DFT results

Ni3VTe2Se2 in Cmm2 | r2SCAN meta-GGA | average Bader volume per Ni atom 14.6 Å³ | average Bader volume per V atom 10.6 Å³ | average Bader volume per Te atom 32.3 Å³ | average Bader volume per Se atom 26.9 Å³
Fr3TlO2 in P21/m | r²SCAN+rVV10 | average Bader volume per Fr atom 41.7 Å³ | average Bader volume per Tl atom 39.7 Å³ | average Bader volume per O atom 17.0 Å³
trigonal NiBaIO₆ in P312, No. 149 | r2SCAN meta-GGA | average Bader volume per Ba atom 25.8 Å³ | average Bader volume per Ni atom 7.6 Å³ | average Bader volume per I atom 8.7 Å³ | average Bader volume per O atom 14.8 Å³
monoclinic MnSO₃ in P2₁/c, No. 14 | r²SCAN+U | average Bader volume per Mn atom 11.0 Å³ | average Bader volume per S atom 13.7 Å³ | average Bader volume per O atom 14.3 Å³
hexagonal Hg₃AsSe₄I in P6₃mc, No. 186 | r²SCAN+rVV10 | average Bader volume per Hg atom 25.1 Å³ | average Bader volume per As atom 26.2 Å³ | average Bader volume per Se atom 29.1 Å³ | average Bader volume per I atom 41.8 Å³
PtAg2 in P-3m1 | r2SCAN meta-GGA | average Bader volume per Pt atom 17.6 Å³ | average Bader volume per Ag atom 15.7 Å³
KNaI2 in R-3m | r²SCAN+rVV10 | average Bader volume per K atom 22.3 Å³ | average Bader volume per Na atom 10.5 Å³ | average Bader volume per I atom 58.8 Å³
orthorhombic CdAgRbSe₂ in Cmme, No. 67 | r²SCAN+rVV10 | average Bader volume per Rb atom 29.2 Å³ | average Bader volume per Ag atom 24.5 Å³ | average Bader volume per Cd atom 19.7 Å³ | average Bader volume per Se atom 34.7 Å³
orthorhombic MnMo₅Nb₆ in Immm, No. 71 | r2SCAN meta-GGA | average Bader volume per Nb atom 15.3 Å³ | average Bader volume per Mo atom 18.4 Å³ | average Bader volume per Mn atom 15.0 Å³
monoclinic Pb₂BaRb₂S₄ in C2/m, No. 12 | r²SCAN+rVV10 | average Bader volume per Rb atom 29.7 Å³ | average Bader volume per Ba atom 26.4 Å³ | average Bader volume per Pb atom 28.2 Å³ | average Bader volume per S atom 37.2 Å³
tetragonal Cd₄Pt₂Sr in P4₂/mnm, No. 136 | r2SCAN meta-GGA | average Bader volume per Sr atom 19.5 Å³ | average Bader volume per Pt atom 27.6 Å³ | average Bader volume per Cd atom 19.7 Å³
Sc6Ga3Al in P21/m | r2SCAN meta-GGA | average Bader volume per Sc atom 13.5 Å³ | average Bader volume per Ga atom 29.0 Å³ | average Bader volume per Al atom 31.7 Å³
orthorhombic AlNi₂Er₂ in Immm, No. 71 | r2SCAN meta-GGA | average Bader volume per Er atom 16.6 Å³ | average Bader volume per Ni atom 20.7 Å³ | average Bader volume per Al atom 15.4 Å³
tetragonal Ga₄Au₃Ba in P4/mmm, No. 123 | r2SCAN meta-GGA | average Bader volume per Ba atom 25.7 Å³ | average Bader volume per Au atom 26.4 Å³ | average Bader volume per Ga atom 16.8 Å³
Nb6C3N in R3 | r2SCAN meta-GGA | average Bader volume per Nb atom 14.1 Å³ | average Bader volume per C atom 11.3 Å³ | average Bader volume per N atom 10.2 Å³
orthorhombic Ru₅V₂Ge in Pbam, No. 55 | r2SCAN meta-GGA | average Bader volume per V atom 9.0 Å³ | average Bader volume per Ru atom 15.5 Å³ | average Bader volume per Ge atom 12.1 Å³
cubic PaRbO₃ in Pm3̄m, No. 221 | r2SCAN meta-GGA | average Bader volume per Rb atom 22.7 Å³ | average Bader volume per Pa atom 15.7 Å³ | average Bader volume per O atom 15.2 Å³
monoclinic ordered YSn₀.₅Ge₀.₅ in P2₁/m, No. 11 | r2SCAN meta-GGA | average Bader volume per Y atom 17.6 Å³ | average Bader volume per Sn atom 34.8 Å³ | average Bader volume per Ge atom 30.6 Å³
rhombohedral PaCsSb₂ in R3̄m, No. 166 | r²SCAN+rVV10 | average Bader volume per Cs atom 41.2 Å³ | average Bader volume per Pa atom 24.4 Å³ | average Bader volume per Sb atom 45.9 Å³
tetragonal ZnIr₃La₂Ge₄ in P4̄m2, No. 115 | r2SCAN meta-GGA | average Bader volume per La atom 20.8 Å³ | average Bader volume per Ir atom 23.1 Å³ | average Bader volume per Zn atom 14.5 Å³ | average Bader volume per Ge atom 16.2 Å³
KNO₃-IV | r2SCAN meta-GGA | average Bader volume per K atom 19.3 Å³ | average Bader volume per N atom 6.1 Å³ | average Bader volume per O atom 15.6 Å³
rhombohedral Sn₅Nb₆La in R3̄m, No. 166 | r2SCAN meta-GGA | average Bader volume per La atom 21.9 Å³ | average Bader volume per Nb atom 18.0 Å³ | average Bader volume per Sn atom 25.5 Å³
monoclinic GaPdCa₄ in C2/c, No. 15 | r2SCAN meta-GGA | average Bader volume per Ca atom 19.1 Å³ | average Bader volume per Pd atom 43.1 Å³ | average Bader volume per Ga atom 60.2 Å³
Zr2GeN in P63/mmc | r2SCAN meta-GGA | average Bader volume per Zr atom 13.7 Å³ | average Bader volume per Ge atom 23.5 Å³ | average Bader volume per N atom 12.6 Å³